First-principles data

PBE predicts that Heusler FeCo2In (No. 225) has an average Fermi velocity of 5.567 10⁵ m/s and a highest spin magnetic moment among all atomic sites of 2.862 μB.
PBE predicts that B2 ZrOs (remark: doubtful) has an average Fermi velocity of 6.919 10⁵ m/s.
PBE+SOC gives Ga3Al (No. 123) (remark: doubtful) an average Fermi velocity of 11.46 10⁵ m/s.
PBE predicts that HgCaSTe (No. 123) (at 1.5 GPa) has an average Fermi velocity of 9.325 10⁵ m/s.